Simulation summary

r²SCAN+rVV10 gives R-3c Al2O3(0001) on Fm-3m PbTe(111) a work of separation of 1.03 J/m², a shortest distance across of 2.44 Å and an interface dipole of 0.25 eV.
r²SCAN+rVV10 with HSE06 band edges predicts that the orthorhombic BeAl₂O₄(100)/orthorhombic P(010) heterointerface has a valence offset (film less substrate) of -1.93 eV and a conduction offset (film less substrate) of 6.08 eV.
r²SCAN+rVV10 with HSE06 band edges gives hexagonal ZnS(0001)A [4H polytype] contacted by rhombohedral Bi₄Se₃(0001) (remark: this method failed a lab check: a barrier's change between two metals on one substrate) an electron barrier of 1.43 eV and a hole barrier of 2.01 eV.
r²SCAN with HSE06 band edges gives the Si(110)/Hf₂Si interface, with interfacial B (remark: this method failed its lab check) an electron barrier of 0.41 eV and a hole barrier of 0.71 eV.
a dielectric-dependent hybrid + SOC predicts that LaScO3/BiScO3 on LaScO3(001) has a hole barrier from the first layer into the second of -0.878 eV, a calculated first layer's gap of 6.168 eV and a calculated second layer's gap of 3.465 eV.
r²SCAN predicts that the 4H-SiC(000-1)/RhSn interface has an interface energy of 1.29 J/m².
r²SCAN+rVV10 with HSE06 band edges gives P21/m Zn3Mo2O9(001) on P-31m CaSb2O6(10-11) a valence offset (film less substrate) of 0.98 eV and a conduction offset (film less substrate) of 0.58 eV.
r²SCAN+rVV10 with HSE06 band edges gives R-3c Al2O3(0001) on Imm2 SrSi6N8(010) a valence offset (film less substrate) of -1.29 eV and a conduction offset (film less substrate) of 2.47 eV.
r²SCAN gives La on Si(111) an interface energy of -2.55 J/m².
HSE06 gives the cubic AlAs(100)/tetragonal ZnGeAs₂(100) heterointerface, coincidence cell 3 (remark: not checked against measurements) a valence offset (film less substrate) of -0.57 eV and a conduction offset (film less substrate) of 0.36 eV.
r²SCAN+rVV10 gives C2/m Ni3Sn4(100) on P4/mmm NbRu(111) a work of separation of 4.14 J/m², a shortest distance across of 2.54 Å and a contact potential of -0.04 eV.
r²SCAN+rVV10 gives the tetragonal CuAlTe₂(001)/cubic InP(100) heterointerface, coincidence cell 2 (remark: not checked against measurements) a valence offset (film less substrate) of 0.98 eV and a conduction offset (film less substrate) of 1.49 eV.
r²SCAN+rVV10 gives monolayer GaTe on PtTe2 a unrelaxed work of separation of 0.292 J/m², a spacing of 3.351 Å, a work function of the contact of 4.408 eV and a change of vacuum level on adding the sheet of -0.084 eV.
r²SCAN gives substitutional Be on the Ga site at the Au(001)/GaAs(001) interface (0.78×10¹⁴ per cm²) (remark: a nearly equal site gives another shift; an idealized interface; this method failed its lab check on Si and Ge) a shift of the electron barrier (doped less clean) of 0.14 eV.
r²SCAN+rVV10 predicts that an orthorhombic SiS₂(100)/hexagonal MoTe₂(0001) stack has a work of separation of 0.15 J/m², a shortest distance across of 3.75 Å and an interface dipole of -0.11 eV.
r²SCAN+rVV10 with HSE06 band edges predicts that the monoclinic MgMoO₄(010)/rhombohedral KNdTe₂(10-14) heterointerface (remark: 4f levels left out) has a valence offset (film less substrate) of -3.57 eV and a conduction offset (film less substrate) of -0.04 eV.